Simulation summary

When an O atom (neighbours In at 2.01 Å (which has 5 O), In at 2.12 Å (6 O), In at 2.20 Å (5 O); 2.64 Å from the defect) at an O vacancy holding one H (charge -1; as H on metal; the missing O was bonded to 2 In and 1 Ga; nearest metals In at 1.9 Å, In at 2.1 Å, Ga at 2.9 Å, In at 3.1 Å and Ga at 3.2 Å) in amorphous In-Ga-Zn-O (In:Ga:Zn = 4:2:3) is calculated with DFT (r2SCAN) (remark: such values missed their lab check; a learned potential made the glass; it may ionize in a larger cell; metals trap two of the electrons, and in HSE06 such forms are almost never as stable as charge +1; includes a lasting rearrangement of the glass), the quadrupole coupling C_Q of ¹⁷O is 5.49 MHz and the field-gradient asymmetry η is 0.52. When Mg on Al's site in In3AlAs4 (space group P-43m) (an ordered alloy, in the growth that favours it most, with chemical potentials relative to the elements of -1.26 eV for Mg and -1.15 eV for Al) is calculated with r2SCAN+rVV10 with HSE06 band edges + a hydrogenic model with r2SCAN's band mass (remark: not checked against measurements), the formation energy with Fermi level at valence band top (charge 0) is 0.91 eV. We ran optB88-vdW//rev-vdW-DF2 on Al(C2H5)3Cl* dissociation into Al(C2H5)2Cl* and C2H5* on the Al/Ir-terminated IrAl(110) surface (remark: this method puts whole depositions too far uphill; a bond is so stretched that an adsorbate may be little more than its pieces) and found that its reaction energy (each species adsorbed separately) is -0.93 eV. We ran rev-vdW-DF2 with HSE06 band edges on interstitial Zn in 3R-MoS2 (space group R3m) (with the pure elements as reservoirs) (remark: a lower state may be missing; not checked against measurements) and found that its formation energy with Fermi level in mid gap is 1.75 eV and its most stable charge with Fermi level in mid gap is 1 e. We ran HSE06 on r2SCAN geometries on an O atom (bonded to 1 Ga and 2 Zn; 2.40 Å from the defect) at interstitial H (charge -1; as a hydroxyl; nearest metals Zn at 2.4 Å, Zn at 2.4 Å, Zn at 2.4 Å, Ga at 2.9 Å and Zn at 2.9 Å) in amorphous Ga-Zn oxide (Ga:Zn = 1:5) (remark: such values missed their lab check; a learned potential made the glass; metals trap two of the electrons, and in HSE06 such forms are almost never as stable as charge +1) and found that its quadrupole coupling C_Q of ¹⁷O is 4.91 MHz. When Heusler AlZrPd2 (r2SCAN-relaxed structure) is calculated with LAK + Boltzmann transport with a constant mean free path (remark: the same calculation in r2SCAN missed its lab check; the lattice has imaginary phonons at 295 K in one or more functionals), the ordinary weak-field Hall coefficient at 295 K (negative if electron-like) is 0.050 ×10⁻¹⁰ m³/C. We ran LAK + Landauer transport on P at the Σ11 (113) symmetric tilt boundary about [1-10] in fcc Cu (substitutional at Cu site, 3.14 solute atoms/nm²) (remark: the same calculation in r2SCAN missed its lab check on pure metals' clean boundaries; may not be converged) and found that its specific resistance added to the clean boundary's is 0.293 fΩ m², its specific resistance is 0.360 fΩ m², its mean electron reflection probability is 28.9 % and its Landauer conductance per area is 0.8029 ×10¹⁵ S/m². When an arsenic-vacancy complex (AsSi–VSi) in Si (ground-state structure at each charge state q) is calculated with DFT (r2SCAN) (remark: the spin is unsure), the transition level above valence band (0/-1) is 0.60 eV, the pressure coefficient of the transition level's height above the valence band (0/-1) is -45 meV/GPa and the pressure coefficient of the transition level's depth below the conduction band (0/-1) is 27 meV/GPa. When the gas-phase reaction SiH3(tBu) → SiH4 + Me2C=CH2 is calculated with CCSD(T)//PBE0-D3(BJ) (remark: not checked against measurements), the reaction enthalpy at 298 K is 96.6 kJ/mol. When the HF-assisted hydrolysis of the Si–Cl bond in SiCl3-Cl in aqueous solution (associative alternative to the lowest reaction path identified, at 1 M etchant with 3 more explicit waters) is calculated with LC-ωPBE-D3(BJ)/SMD//B3LYP-D4 (remark: this method missed its lab check), the Gibbs energy barrier at 25 °C (largest rise from the reactants or any minimum reached first) is 60.4 kJ/mol. We ran r2SCAN+rVV10//rev-vdW-DF2 on the reaction W(C6H6)2* + O* → W(cyclo[CCHCHCHCHCH])(C6H6)* + OH* on W(110) (remark: this method puts whole depositions too far uphill) and found that its reaction energy (each species adsorbed separately) is -3.76 eV. We ran transition-state theory on optB88-vdW//r2SCAN+rVV10 on the reaction O-H* + BuCN → O-(BuCN·H)* (BuCN = pentanenitrile) on non-crystalline SiO2 with 4.1 surface OH groups per square nanometer (1.45 nm² surface unit cell, gas-phase pressure of 10 Pa) (remark: r2SCAN+rVV10 missed its lab check on sticking probabilities; a lower path may exist; one patch of a glass that a learned potential made; the slab has a lower form) and found that its Arrhenius activation energy of the reaction from the adsorbed state (250 °C) is 1.74 eV, its log10 of the rate constant of the reaction from the adsorbed state in s⁻¹ (250 °C) is -4.0, its log10 of the reverse rate constant in s⁻¹ (250 °C) is 6.5 and its log10 of the forward rate per site in s⁻¹, ignoring the reverse reaction (250 °C) is -4.9.